Simulation summary

Cd3ZnTeS3 [R3m] | HSE06@PBE | theoretical band gap Eg: 1.7 eV
InGa2Al3As3P3 [P1] | r2SCAN | theoretical band gap Eg: 1.5 eV
wurtzite InN [P63mc], (10-10) surface, 6.1 Å film | PBE | theoretical band gap Eg: 0.6 eV; vs measured: bulk InN (P63mc): band gap = 0.7 eV (300 K, direct)
Ga2Al3P4As [Cm] | HSE06@PBE | theoretical band gap Eg: 2.2 eV